## Ba₄SiCl₄ (C2/m), lanthanum-for-barium substitution (La_{Ba}) (next to 4 Cl and 2 Si), substituted fraction x = 1/12
r2SCAN+D4 results
remark: doubtful
substitution energy: 0.3 eV

## VNbCSn (P-6m2), neutral niobium vacancy (Vac_{Nb}), periodic cell with 32 atoms
DFT (r2SCAN) results
mean outward shift of the defect site's first shell of neighbours: -0.020 Å
largest shift of a host atom: 0.119 Å

## Mg₃SnSTe₂Se (Cm)
OFR2 results
hole mass (harmonic mean over directions): 0.421 m_e
median energy of the optical transitions: 3.753 eV

## Al₂Te₂ClBr (Cm), neutral aluminum vacancy (V_{Al}) (next to 1 Br), 36 atoms per supercell, pure elements as reference
DFT (r2SCAN) results
remark: doubtful: it includes the strain energy of another functional's geometry
formation energy: 3.5 eV

## Ga2SSeTe (Cc)
DFT-PBEsol results
computed widest gap near the Fermi level: 1.470 eV
computed gap between filled and empty levels: 1.470 eV

## HfPdIn (P-62m)
DFT-PBEsol results
formation energy: -0.6 eV/atom

## Al6P3As2Sb (Cm), neutral As vacancy (site 1 of 2), 36-atom cell, from the pure elements
MS-PBEl results
remark: doubtful: it includes the strain energy of another functional's geometry
formation energy: 3.8 eV

## Cd3Zn3S2TeSe3 (Pm)
PET-OMAD-S (machine-learned potential) results
formation energy: -0.6 eV/atom

## SrPb₂O₂Cl₂ (C2/m), nanosheet, thickness 1 layer
hybrid DFT (HSE06) results
electron affinity: 2.7 eV

## In₇GaP₆As₂ (Pm), neutral antisite indium on the phosphorus sublattice (In_{P}) (site 4 of 6), 32 atoms per supercell, pure elements as reference
GAM results
remark: doubtful: it includes the strain energy of another functional's geometry
formation energy: 2.8 eV

## MgCdZn₂O₄ (P2/m), neutral oxygen vacancy (V_{O}) (next to 1 Cd, 2 Mg and 3 Zn), periodic cell with 32 atoms
DFT-PBEsol results
computed widest gap near the Fermi level: 1.110 eV
computed gap between filled and empty levels: 1.110 eV

## WPd₁₂ (Im-3)
r2SCAN+SOC results
density of states within about 0.4 eV of the Fermi level: 1.069 states/eV per atom

## Mg2Ga9Al (P4/mmm), Zn substituting for Ga (site 1 of 4), 1 in 18
DFT-PBEsol results
density of states within about 0.4 eV of the Fermi level: 0.366 states/eV per atom

## Pt3Al (P4/mbm), Ta substituting for Pt (site 3 of 3), 1 in 24
DFT (r2SCAN) results
remark: doubtful: a label or description may not fit the structure that was computed
substitution energy: -1.2 eV

## G-phase Ti₆Co₇Al₁₆, rhodium-for-cobalt substitution (Rh_{Co}) (site 1 of 2), substituted fraction x = 1/7
DFT-PBEsol results
lattice constant a: 11.72 Å
mean distance from the doped site to its 8 nearest neighbours: 2.466 Å
change in volume per atom: 1.526 %

## Zr₆MoAg (C2/m), rhenium-for-molybdenum substitution (Re_{Mo}), substituted fraction x = 1/4
MS1 results
remark: doubtful: it includes the strain energy of another functional's geometry
substitution energy: -0.5 eV

## Rb₄K₂AsBi (P3m1)
hybrid DFT (HSE06) results
volume: 46 Å³/atom

## Mo₃ReS₆Te₂ (Pmm2), chlorine-for-sulfur substitution (Cl_{S}) (site 2 of 3), 16.7% Cl doping
HSE06+D3(BJ) results
density of states within about 0.4 eV of the Fermi level: 0.166 states/eV per atom

## InGa4P2Sb3 (Cm), Si substituting for Ga (next to 1 P and 3 Sb), 1 in 12
DFT (r2SCAN) results
substitution energy: 1.5 eV

## YbNi₄P₂ (001) (P4₂/mnm), 8.8 Å thick film
DFT-PBEsol results
density of states within about 0.2 eV of the Fermi level: 1.209 states/eV per atom

## Ni3Te2Se4 (C2/m), (110) surface, 7.2 Å film
HSEsol results
work function: 5.5 eV

## WPd₄Au (Pmmm)
DFT-PBEsol results
bulk modulus: 224 GPa

## Al8PAs5Sb2 (Cm), neutral Al vacancy (site 3 of 8), 32-atom cell
BEEF-vdW results
remark: doubtful: the moment doesn't fit the electron count, so bands are partly filled on this k-mesh
net spin moment of the cell: 1.337 μB
largest spin moment on one atom: 0.154 μB

## MgAgCl₃ (10-10) (P-31m), 22.7 Å thick film
DFT (r2SCAN) results
electron affinity: 3.9 eV

## Ba₃Cu₂O₆ (101) (I4/mmm), 3.8 Å thick film
DFT-PBEsol results
density of states within about 0.2 eV of the Fermi level: 0.875 states/eV per atom

## LuHCl, neutral chlorine vacancy (V_{Cl}) in a sheet, periodic cell with 24 atoms
optB88-vdW results
computed gap between filled and empty levels: 0.000 eV

## Ti₆ZnTe₂ (10-10) (P-62m), 12.2 Å thick film
DFT (r2SCAN) results
mean distance to the nearest neighbour: 2.643 Å
distance between the film's outermost nuclei: 10.48 Å
shortest distance between two atoms: 2.483 Å

## Ti₅Mo₃ (110) (P4/mmm), 6.7 Å thick film
DFT (LDA) results
work function: 4.9 eV

## Ca₂MgPd₂ (100) (Immm), 10.8 Å thick film
hybrid DFT (HSE06) results
density of states within about 0.2 eV of the Fermi level: 0.352 states/eV per atom

## Mn2Co4PbSb (P4/mmm)
SevenNet-0 (machine-learned potential) results
volume: 14 Å³/atom

## Y4PSe2S (P2/m)
DFT-PBEsol results
density of states within about 0.4 eV of the Fermi level: 0.371 states/eV per atom

## InSn2 (I4/mmm)
DFT (r2SCAN) results
lattice constant a: 3.292 Å
lattice constant c: 14.94 Å
density: 7.224 g/cm³
mean distance to the nearest neighbour: 3.292 Å
shortest distance between two atoms: 3.292 Å